DFT results

With PBEsol, we obtain for TiW4 (I4/m) a density of states within about 0.2 eV of the Fermi level of 0.553 states/eV per atom, a shear modulus (Hill average) of 115.5 GPa, a Young's modulus (Hill average) of 303.5 GPa, an elastic constant C11 of 425.8 GPa, an elastic constant C12 of 208.8 GPa and an elastic constant C13 of 178.3 GPa.
With rev-vdW-DF2, we obtain for the (100) facet of CuPd<sub>2</sub>Zr (Pmmn) (thickness t = 6.8 Å) a density of states within about 0.2 eV of the Fermi level of 0.351 states/eV per atom.
With LDA, we obtain for the (100) facet of GeMgMn (P4/nmm) (thickness t = 7.7 Å) a density of states within about 0.2 eV of the Fermi level of 0.750 states/eV per atom, a spin polarisation near the Fermi level of -17.72 % and a largest spin moment on one atom of 3.268 μB.
With HSE12s, we obtain for the (100) surface of WTaAs3 (C2/m) (5.5 Å film) a density of states within about 0.2 eV of the Fermi level of 0.573 states/eV per atom.
With HSE06, we obtain for Al<sub>4</sub>Ir<sub>5</sub>Mo (P4/mmm) a density of states within about 0.2 eV of the Fermi level of 0.128 states/eV per atom.
Calculations on a thin film exposing the (100) face of Pt<sub>5</sub>Rh (thickness: approx. 10 Å) with optB88-vdW yield a density of states within about 0.2 eV of the Fermi level of 1.825 states/eV per atom.
With r²SCAN+rVV10, we obtain for the (001) facet of Si<sub>4</sub>TiV (C2/m) (thickness t = 14.2 Å) a density of states within about 0.2 eV of the Fermi level of 0.393 states/eV per atom.
With LDA, we obtain for the (101) facet of AlAu<sub>8</sub> (I4/mmm) (thickness t = 10.8 Å) a density of states within about 0.2 eV of the Fermi level of 0.339 states/eV per atom.
Calculations on the (10-10) surface of Pt3Bi4Te2 (P31m) (18.3 Å film) with HISS yield a density of states within about 0.2 eV of the Fermi level of 0.347 states/eV per atom.
With HSE06, we obtain for the (10-10) facet of N<sub>3</sub>Y<sub>2</sub>Zr (P-3m1) (thickness t = 8.7 Å) a density of states within about 0.2 eV of the Fermi level of 0.292 states/eV per atom.
With PBEsol, we obtain for the (100) surface of Sn5Se5S (C2/m) (6.1 Å film) a density of states within about 0.2 eV of the Fermi level of 0.510 states/eV per atom.
Calculations on the (11-20) facet of C<sub>3</sub>NbTi<sub>2</sub> (P-3m1) (thickness t = 9.2 Å) with r²SCAN+SOC yield a density of states within about 0.2 eV of the Fermi level of 0.366 states/eV per atom.
With HSE06, we obtain for the (001) facet of MnNi<sub>5</sub>Pt<sub>6</sub> (P2/m) (thickness t = 12.9 Å) a density of states within about 0.2 eV of the Fermi level of 0.278 states/eV per atom, a spin polarisation near the Fermi level of -4.00 % and a largest spin moment on one atom of 4.184 μB.
With LDA, we obtain for the (110) facet of AlMo<sub>2</sub>Ti<sub>3</sub> (P4/mmm) (thickness t = 9.1 Å) a density of states within about 0.2 eV of the Fermi level of 1.195 states/eV per atom.
Calculations on the (100) facet of Cu<sub>3</sub>PtZn (C2/m) (thickness t = 8.2 Å) with vdW-DF-C09 yield a density of states within about 0.2 eV of the Fermi level of 0.332 states/eV per atom.
With r²SCAN+rVV10, we obtain for a freestanding sheet of 2H-vanadium disulfide (P6<sub>3</sub>/mmc) (number of layers: 4) a density of states within about 0.2 eV of the Fermi level of 0.151 states/eV per atom, a spin polarisation near the Fermi level of -53.06 % and a largest spin moment on one atom of 1.018 μB.